Calculated properties

As(Al) in ordered Ga₀.₁₂₅Al₀.₈₇₅N in Cm (chemically ordered alloy, 2a site, 4 N neighbors, mean bond length 1.90 Å) was studied in r²SCAN, where its unpaired-electron count n_unp at a net charge of +2 equals 0.0, its unpaired-electron count n_unp at a net charge of 0 equals 0.0, its unpaired-electron count n_unp at a net charge of -1 equals 1, its unpaired-electron count n_unp at a net charge of -2 equals 0.0 and its m_loc(As), q = -1, PAW-sphere projection equals 0.28 Bohr magnetons.

Within r²SCAN, Ru(Ge) in alpha-quartz germanium dioxide (remark: the spin is unsure) is found to have an unpaired-electron count n_unp at a net charge of +3 of 1, an unpaired-electron count n_unp at a net charge of +2 of 2, an unpaired-electron count n_unp at a net charge of +1 of 1, an unpaired-electron count n_unp at a net charge of -1 of 1, an unpaired-electron count n_unp at a net charge of -2 of 2 and a m_loc(Ru), q = +3, PAW-sphere projection of 0.45 Bohr magnetons.

Within r²SCAN, Bᵢ in α-silicon nitride in P31c (remark: the spin is unsure; a lower state may be missing) is found to have an unpaired-electron count n_unp at a net charge of +3 of 0.0, an unpaired-electron count n_unp at a net charge of +2 of 1, an unpaired-electron count n_unp at a net charge of -1 of 0.0, an unpaired-electron count n_unp at a net charge of -2 of 1, an unpaired-electron count n_unp at a net charge of -3 of 0.0 and a m_loc(B), q = +2, PAW-sphere projection of 0.42 Bohr magnetons.

Within r²SCAN, interstitial N in hexagonal La2O3 in P-3m1 (remark: the spin is unsure; a lower state may be missing) is found to have an unpaired-electron count n_unp at a net charge of +3 of 0.0, an unpaired-electron count n_unp at a net charge of +2 of 1, an unpaired-electron count n_unp at a net charge of +1 of 2, an unpaired-electron count n_unp at a net charge of 0 of 1, an unpaired-electron count n_unp at a net charge of -1 of 0.0 and a m_loc(N), q = +2, PAW-sphere projection of 0.41 Bohr magnetons.

Co(In) in ordered In₀.₇₅Al₀.₂₅As in P-43m (ordered alloy) was studied in r2SCAN+rVV10, where its unpaired-electron count n_unp at a net charge of -1 equals 3 and its m_loc(Co), q = -1, PAW-sphere projection equals 2.25 Bohr magnetons.

F on Ge's site in diamond-cubic Ge in Fd-3m was studied in r²SCAN, where its unpaired-electron count n_unp at a net charge of 0 equals 1, its unpaired-electron count n_unp at a net charge of -1 equals 0.0, its unpaired-electron count n_unp at a net charge of -3 equals 0.0 and its m_loc(F), q = 0, PAW-sphere projection equals 0.02 Bohr magnetons.

As on Se's site in gamma-InSe in R3m (on the 3a site with 3 In neighbours at a mean 2.65 Å) was studied in r2SCAN+rVV10, where its unpaired-electron count n_unp at a net charge of 0 equals 1, its unpaired-electron count n_unp at a net charge of -1 equals 0.0 and its m_loc(As), q = 0, PAW-sphere projection equals 0.09 Bohr magnetons.

Within r²SCAN, Li(Zr) in monoclinic zirconia in P2₁/c is found to have an unpaired-electron count n_unp at a net charge of +1 of 0.0, an unpaired-electron count n_unp at a net charge of 0 of 1, an unpaired-electron count n_unp at a net charge of -1 of 0.0, an unpaired-electron count n_unp at a net charge of -3 of 0.0 and a m_loc(Li), q = 0, PAW-sphere projection of 0.00 Bohr magnetons.

Interstitial K in 3C-SiC in F-43m was studied in r²SCAN (remark: the spin is unsure; a lower state may be missing), where its unpaired-electron count n_unp at a net charge of +1 equals 2, its unpaired-electron count n_unp at a net charge of 0 equals 1, its m_loc(K), q = +1, PAW-sphere projection equals 0.21 Bohr magnetons and its m_loc(K), q = 0, PAW-sphere projection equals 0.19 Bohr magnetons.

Pdᵢ in α-quartz silica in P3₂21 was studied in r²SCAN (remark: the spin is unsure; a lower state may be missing), where its unpaired-electron count n_unp at a net charge of +2 equals 2, its unpaired-electron count n_unp at a net charge of +1 equals 1, its unpaired-electron count n_unp at a net charge of 0 equals 0.0, its unpaired-electron count n_unp at a net charge of -1 equals 1, its unpaired-electron count n_unp at a net charge of -2 equals 0.0 and its m_loc(Pd), q = +2, PAW-sphere projection equals 1.43 Bohr magnetons.

Tiᵢ in alpha-aluminum fluoride in R-3c was studied in r²SCAN (remark: the spin is unsure; a lower state may be missing), where its unpaired-electron count n_unp at a net charge of +3 equals 1, its unpaired-electron count n_unp at a net charge of +2 equals 2, its unpaired-electron count n_unp at a net charge of +1 equals 3, its unpaired-electron count n_unp at a net charge of 0 equals 2, its unpaired-electron count n_unp at a net charge of -1 equals 3 and its unpaired-electron count n_unp at a net charge of -2 equals 2.

Within r²SCAN, Cuᵢ in diamond cubic silicon (remark: the spin is unsure; a lower state may be missing) is found to have an unpaired-electron count n_unp at a net charge of +1 of 0.0, an unpaired-electron count n_unp at a net charge of 0 of 1 and a m_loc(Cu), q = 0, PAW-sphere projection of 0.09 Bohr magnetons.